Calculated properties

When an atomically thin sheet of trigonal ordered In$_{0.5}$Ga$_{0.5}$Se (space group P-3m1, trigonal) (3-layer stack) is calculated with PBE+D3(BJ), the energy of cleavage is 0.30 J m⁻².
We ran HSE06@PBE on neutral hydrogen at an interstitial site in tetragonal lead molybdenum tungsten oxide (Pb$_2$MoWO$_8$) (space group I-4, tetragonal) (supercell of 24 atoms) and found that its calculated energy gap between occupied and unoccupied states is 1.882 eV, its total spin magnetic moment of the cell is 1 μ_B and its max. atomic spin moment m$_s$ is 0.740 μ_B.
When a substitutional gallium impurity at the silicon site (site 1 of 2) in 6R-CaSi$_2$ (space group R-3m, rhombohedral) (1/16 substitution) is calculated with DFT (r2SCAN), the substitution energy is -0.30 eV.
When the (110) facet of B2 RhY (9.6 Å thick film) is calculated with DFT-PBEsol, the work function is 3.62 eV.
When the (001) facet of cubic CSi$_2$ (space group Fd-3m, cubic) (6.1 Å thick film) is calculated with DFT-PBE, the calculated bandgap energy is 0.00 eV.
When monoclinic GeO$_{16}$Si$_6$Sn (space group C2/m, monoclinic) is calculated with DFT-PBEsol, the heat of formation is -2.42 eV atom⁻¹.
When a substitutional antimony impurity at the zinc site (site 3 of 6) in trigonal S$_4$SeTeZn$_6$ (space group P3m1, trigonal) (1/18 substitution) is calculated with DFT-PBE, the total spin magnetic moment of the cell is 0.996 μ_B and the max. atomic spin moment m$_s$ is 0.516 μ_B.
When orthorhombic C$_2$O$_8$SiSn (space group Imm2, orthorhombic) is calculated with PW91, the m$_h$* (harmonic average over directions) is 2.357 m₀.
We ran PBE+D3(BJ) on the (001) facet of tetragonal O$_6$Sb$_2$Zn (space group P4$_2$/mnm, tetragonal) (4.7 Å thick film) and found that its ionization energy is 6.85 eV.
When rhombohedral CGeSn$_2$ (space group R3m, rhombohedral) is calculated with DFT (LDA) (remark: doubtful), the ⟨v$_F$⟩ is 4.614 10⁵ m/s.
When Li2Ga2Se3S (space group Cm) is calculated with DFT-PBEsol, the volume is 22.2 A^3/atom.
We ran r2SCAN+rVV10 on rhombohedral tin bismuth niobium oxide (Sn$_2$BiNbO$_6$) (space group R3, rhombohedral) and found that its heat of formation is -1.85 eV atom⁻¹.
We ran DFT (r2SCAN) on the (010) surface of Ca2In (space group Pnma) (8.0 Å film) (remark: doubtful) and found that its DOS within ~0.2 eV of E$_F$ is 0.810 states/eV per atom.
We ran DFT-PBE on the (100) facet of orthorhombic NNaO$_2$ (space group Imm2, orthorhombic) (8.9 Å thick film) (remark: doubtful: it includes the strain energy of another functional's geometry) and found that its surface energy is 0.15 J m⁻².
When monoclinic indium copper oxide (InCu$_7$O$_4$) (space group C2/m, monoclinic) is calculated with hybrid DFT (HSE06), the calculated largest energy gap near the Fermi level is 1.168 eV and the calculated energy gap between occupied and unoccupied states is 1.168 eV.
When the (100) facet of orthorhombic barium calcium zirconium oxide (BaCaZr$_2$O$_6$) (space group Imm2, orthorhombic) (8.9 Å thick film) is calculated with MACE-MPA-0 (machine-learned potential), the surface energy is 1.04 J m⁻².
We ran DFT-PBE on the neutral ruthenium vacancy in rhombohedral RuAl intermetallic (space group R-3m, rhombohedral) (-1.5% biaxial (111) strain, 32-atom supercell, Ru-rich conditions) (remark: doubtful: it includes the strain energy of another functional's geometry) and found that its formation energy is 1.39 eV.
We ran DFT-PBEsol on a neutral Mo vacancy in WMoS4 (space group P-6m2) (24-atom cell, from the pure elements) (remark: doubtful: it includes the strain energy of another functional's geometry) and found that its formation energy is 7.02 eV.
We ran DFT-PBE on the (110) facet of orthorhombic titanium zinc silicide (Ti$_2$ZnSi) (space group Pmmm, orthorhombic) (8.9 Å thick film) and found that its work function is 4.49 eV.
When hexagonal La$_2$Pt$_4$Ga$_3$Al$_3$ intermetallic (space group P6/mmm, hexagonal) is calculated with PW91 (remark: doubtful: it includes the strain energy of another functional's geometry), the heat of formation is -0.91 eV atom⁻¹.
We ran rev-vdW-DF2 on an atomically thin sheet of tetragonal copper tin oxide (CuSnO$_2$) (space group P4mm, tetragonal) (2-layer stack) (remark: doubtful) and found that its work function is 5.41 eV.
We ran PET-OMat-S (machine-learned potential) on orthorhombic ordered CrP$_{0.5}$As$_{0.5}$ (space group Pmn2$_1$, orthorhombic) (remark: without LO-TO splitting) and found that its highest phonon wavenumber at q = 0 (without LO–TO splitting) is 397 cm-1.
We ran DFT (r2SCAN) on a substitutional oxygen impurity at the nitrogen site (site 2 of 2) in δ-MoN (space group P6$_3$mc, hexagonal) (12.5% O-doped) and found that its DOS within ~0.4 eV of E$_F$ is 0.358 states/eV per atom.
When monoclinic Al$_2$AsInSb$_2$ (space group Cm, monoclinic) is calculated with DFT (r2SCAN), the heat of formation is -0.33 eV atom⁻¹.
We ran DFT-PBE on the (010) facet of monoclinic GeLi$_4$S$_6$Si (space group Cm, monoclinic) (5.9 Å thick film) and found that its average nearest-neighbor distance is 2.240 angstrom, its film thickness measured between the outermost atomic centers is 3.849 angstrom and its smallest interatomic separation is 2.092 angstrom.
We ran PET-OMat-S (machine-learned potential) on orthorhombic tantalum hafnium niobium carbide (Ta$_4$HfNbC$_6$) (space group Cmmm, orthorhombic) and found that its heat of formation is -0.69 eV atom⁻¹.
We ran DFT (LDA) on the neutral sulfur vacancy (site 6 of 8) in monoclinic ordered Mg$_{0.375}$Zn$_{0.625}$S (space group Pm, monoclinic) (32 atoms per supercell, pure elements as reference) (remark: doubtful: it includes the strain energy of another functional's geometry) and found that its formation energy is 4.35 eV.
We ran revTPSS on the (10-10) facet of 2H-AlN (16.2 Å thick film) and found that its CBM depth below vacuum is 2.70 eV. In the lab, AlN (P63mc) shows an electron affinity of 1.9 eV.
When a substitutional tin impurity at the aluminum site (site 3 of 5) in hexagonal AgAl$_4$ intermetallic (space group P-6m2, hexagonal) (1/32 substitution) is calculated with DFT-PBEsol, the DOS within ~0.4 eV of E$_F$ is 0.384 states/eV per atom.
We ran DFT (r2SCAN) on an atomically thin sheet of BrClN$_2$Ti$_2$ (remark: doubtful) and found that its CBM depth below vacuum is 5.63 eV.
We ran DFT (r2SCAN) on the neutral zirconium vacancy in tetragonal Zr$_2$Ir intermetallic (space group I4/mcm, tetragonal) (supercell of 24 atoms) and found that its DOS within ~0.4 eV of E$_F$ is 0.974 states/eV per atom.
When the (100) facet of tetragonal strontium zirconium titanium oxide (Sr$_2$ZrTiO$_6$) (space group I4/m, tetragonal) (11.4 Å thick film) is calculated with DFT-PBE, the CBM depth below vacuum is 3.08 eV.